| Crystal | Case | Functional | Remark | 298 K reaction enthalpy [eV] |
|---|---|---|---|---|
| reaction Cu(hfac)2(g) + 2 Al(C2H5)3(g) → CuAl2(s) + 3/2 CF3CHCHC(CF3)O(g) + 6 C2H4(g) + 5/2 CO(g) + H2(g) + 3 HF(g) | hfac: hexafluoroacetylacetonate | ωB97M(2) with measured sublimation enthalpies and rev-vdW-DF2's formation energy of the solid | the same calculation in ωB97M-V missed its lab check | 4.06 |
| the reaction Ni(acac)2(g) + 1/2 (CH3)3CNH2(g) → Ni(s) + 2 Hacac(g) + 3/4 C2H4(g) + 1/2 HCN(g) | Hacac: acetylacetone (enol), acac: acetylacetonate | ωB97M(2) with measured sublimation enthalpies | the same calculation in ωB97M-V missed its lab check | 1.89 |
| reaction Ru(hfac)2(CO)2(g) + 7/2 O2(g) → Ru(s) + 5 CF2O(g) + CO2(g) + 6 CO(g) + 2 HF(g) | hfac: hexafluoroacetylacetonate | ωB97M-V with measured sublimation enthalpies | this method missed its lab check | -11.09 |
| the reaction Ti(N(CH3)2)3Cp(g) + 1/3 Si3H8(g) → TiSi(s) + 3 CH3NCH2(g) + 5/2 C2H4(g) + 1/3 H2(g) | - | ωB97M-V with measured sublimation enthalpies and rev-vdW-DF2's formation energy of the solid | this method missed its lab check | 2.93 |
| reaction 4 Ti(CH3)Cl3(g) → Ti(s) + 3 TiCl4(g) + 4 CH3(g) | - | ωB97M(2) with measured sublimation enthalpies | the same calculation in ωB97M-V missed its lab check | 6.61 |
| reaction Ni(EtCp)2(g) + 3 AlH3(N(CH3)3)(g) → NiAl3(s) + 2 EtCpH(g) + 3 N(CH3)3(g) + 7/2 H2(g) | EtCpH: 1-ethylcyclopentadiene | ωB97M-V with measured sublimation enthalpies and rev-vdW-DF2's formation energy of the solid | this method missed its lab check | -1.91 |
| reaction 6 AlH3(N(CH3)3)(g) + RuO4(g) → RuAl6(s) + 6 N(CH3)3(g) + 5 H2(g) + 4 H2O(g) | - | CCSD(T) with measured sublimation enthalpies and rev-vdW-DF2's formation energy of the solid | - | -9.52 |
| reaction Co(CH2CHCH2)(CO)3(g) + 1/6 (CH3)2NNH2(g) → Co(s) + 3/2 CH2CCH2(g) + 3/2 CO2(g) + 1/3 HCN(g) | - | ωB97M-V with measured sublimation enthalpies | this method missed its lab check | -0.07 |
| reaction Ti(CH3)Cl3(g) + 7/2 SiH3CH3(g) → TiSi2(s) + 3/2 SiCl2(g) + 3 H2(g) + 9/2 CH4(g) | - | ωB97M-V with measured sublimation enthalpies and rev-vdW-DF2's formation energy of the solid | this method missed its lab check | -0.74 |
| the reaction MoCp2Cl2(g) + 5/4 NH3(g) → Mo(s) + 7/4 CpH(g) + 5/4 HCN(g) + 2 HCl(g) | - | ωB97M-V with measured sublimation enthalpies | this method missed its lab check | 2.57 |
| reaction 5 Ti(N(CH3)2)2Cl2(g) + 22 SiHCl3(g) → Ti5Si3(s) + 19 SiCl4(g) + 10 CH3NCH2(g) + 16 H2(g) | - | ωB97M-V with measured sublimation enthalpies and rev-vdW-DF2's formation energy of the solid | this method missed its lab check | 11.11 |
| reaction Ir(EtCp)(cod)(g) + AlH3(N(CH3)3)(g) → IrAl(s) + cyclo[C(CHCH3)CHCHCHCH](g) + N(CH3)3(g) + 4 C2H4(g) | cod: 1,5-cyclooctadiene | CCSD(T) with measured sublimation enthalpies and rev-vdW-DF2's formation energy of the solid | - | 0.92 |
| reaction 5 Mo((CH3)3CN)2(N(CH3)2)2(g) + 3/2 Si2H6(g) → Mo5Si3(s) + 10 CH3C(CH2)CH3(g) + 20 HCN(g) + 59/2 H2(g) | - | ωB97M-V with measured sublimation enthalpies and rev-vdW-DF2's formation energy of the solid | this method missed its lab check | 25.10 |
| reaction 2 NiCp2(g) + 3 AlI3(g) + 13/2 H2(g) → Ni2Al3(s) + 4 CpH(g) + 9 HI(g) | - | ωB97M(2) with measured sublimation enthalpies and rev-vdW-DF2's formation energy of the solid | the same calculation in ωB97M-V missed its lab check | 5.89 |
| reaction 3 NiCp(NO)(g) + AlCl3(g) → Ni3Al(s) + 6 C2H2(g) + 3 CO(g) + 3/2 N2(g) + 3 HCl(g) | - | ωB97M(2) with measured sublimation enthalpies and rev-vdW-DF2's formation energy of the solid | the same calculation in ωB97M-V missed its lab check | 9.35 |
| reaction Co(acac)2(g) + 2 SiH3CH3(g) → CoSi2(s) + 8/5 CH2CCCCH2(g) + 4 CO(g) + 49/5 H2(g) | acac: acetylacetonate | ωB97M-V with measured sublimation enthalpies and rev-vdW-DF2's formation energy of the solid | this method missed its lab check | 10.65 |
| reaction W(CH3)6(g) + 3 chd(g) → W(s) + 3 C6H6(g) + 6 CH4(g) | chd: 1,3-cyclohexadiene | CCSD(T) with measured sublimation enthalpies | - | -8.05 |
| reaction Ir(C2H4)2(acac)(g) + 9/4 CH3OH(g) → Ir(s) + 2 CH2CO(g) + 9/4 CO(g) + 5 CH4(g) | acac: acetylacetonate | ωB97M(2) with measured sublimation enthalpies | the same calculation in ωB97M-V missed its lab check | 0.21 |
| the reaction Pt(CH3)2(cod)(g) + 20 N2O(g) → Pt(s) + 10 CO2(g) + 9 H2(g) + 20 N2(g) | cod: 1,5-cyclooctadiene | ωB97M(2) with measured sublimation enthalpies | the same calculation in ωB97M-V missed its lab check | -58.88 |
| reaction Ni(CH2CHCH2)Cp(g) + 2 Al(CH3)3(g) → NiAl(s) + 1/8 Al(CH3)2Cp(g) + 7/8 Al(CH2CHCH2)(CH3)2(g) + CpH(g) + 15/8 C2H4(g) + 7/4 H2(g) | - | ωB97M-V with measured sublimation enthalpies and rev-vdW-DF2's formation energy of the solid | this method missed its lab check | -0.35 |
| reaction Cu(P(CH3)3)Cp(g) + 5/18 Al(C2H5)3(g) → Cu(s) + 5/18 Al(C2H5)2Cp(g) + 5/6 CpH(g) + P(CH3)3(g) | - | ωB97M(2) with measured sublimation enthalpies | the same calculation in ωB97M-V missed its lab check | 0.41 |
| reaction Rh(EtCp)(chd)(g) + 17/2 H2(g) → Rh(s) + C6H6(g) + 7 CH4(g) | chd: 1,3-cyclohexadiene | CCSD(T) with measured sublimation enthalpies | - | -6.45 |
| reaction 3 Mo(N(CH3)2)4(g) + SiH3N(CH3)2(g) → Mo3Si(s) + 8 HN(CH3)2(g) + 5 CH3NCH2(g) | - | ωB97M(2) with measured sublimation enthalpies and rev-vdW-DF2's formation energy of the solid | the same calculation in ωB97M-V missed its lab check | -1.64 |
| the reaction Ru(acac)3(g) + 4 Al(CH3CH(CH2)CH3)3(g) → RuAl(s) + 3 Al(CH3CH(CH2)CH3)2(acac)(g) + 6 CH3C(CH2)CH3(g) + 3 H2(g) | acac: acetylacetonate | ωB97M-V with measured sublimation enthalpies and rev-vdW-DF2's formation energy of the solid | this method missed its lab check | -4.88 |
| the reaction Cu(hfac)2(g) + [AlCl3]2(g) + 21/2 H2(g) → CuAl(s) + Al(hfac)Cl2(g) + CH3CCH(g) + C2H4(g) + 4 HCl(g) + 2 H2O(g) + 6 HF(g) | hfac: hexafluoroacetylacetonate | ωB97M-V with measured sublimation enthalpies and rev-vdW-DF2's formation energy of the solid | this method missed its lab check | -0.30 |
| reaction MoCl5(gas) + 9/4 Si2H6(gas) ⟶ MoSi2(solid) + 5/2 SiCl2(gas) + 27/4 H2(gas) | - | ωB97M-V with measured sublimation enthalpies and rev-vdW-DF2's formation energy of the solid | this method missed its lab check | -3.63 |
| reaction Ni(iPr-dad)2(g) + SiCl4(g) + 8 H2(g) → NiSi(s) + 4 CH3CHCH2(g) + 2 C2H4(g) + 4 HCl(g) + 4 NH3(g) | iPr-dad: 1,4-diisopropyl-1,4-diazabutadiene | ωB97M-V with measured sublimation enthalpies and rev-vdW-DF2's formation energy of the solid | this method missed its lab check | 1.44 |
| reaction 2 Ni(Me-amd)2(g) + 3 SiH2I2(g) → Ni2Si(s) + 2 SiI3N(C(CH3)(NCH3))(CH3)(g) + 2 HMe-amd(g) + 2 H2(g) | HMe-amd: N,N'-dimethylacetamidine, Me-amd: N,N'-dimethylacetamidinate | ωB97M-V with measured sublimation enthalpies and rev-vdW-DF2's formation energy of the solid | this method missed its lab check | -6.44 |
| reaction ScCp2Cl(g) + 4 AlH3(N(CH3)3)(g) → Al3Sc(s) + AlCl(g) + 2 CpH(g) + 4 N(CH3)3(g) + 5 H2(g) | - | CCSD(T) with measured sublimation enthalpies and rev-vdW-DF2's formation energy of the solid | - | 3.66 |
| reaction 1/2 [ScCl3]2(g) + 5/2 SiH2Cl2(g) → ScSi(s) + 3/2 SiHCl3(g) + 7/2 HCl(g) | - | ωB97M-V with measured sublimation enthalpies and rev-vdW-DF2's formation energy of the solid | this method missed its lab check | 3.54 |
| reaction TaI5(g) + 3/2 [AlI3]2(g) + 7 H2(g) → Al3Ta(s) + 14 HI(g) | - | ωB97M(2) with measured sublimation enthalpies and rev-vdW-DF2's formation energy of the solid | the same calculation in ωB97M-V missed its lab check | 12.30 |
| overall deposition reaction WOF4(g) + 5 SiH4(g) → WSi2(s) + 2 SiF2(g) + SiO(g) + 10 H2(g) | - | CCSD(T) with measured sublimation enthalpies and rev-vdW-DF2's formation energy of the solid | - | -0.99 |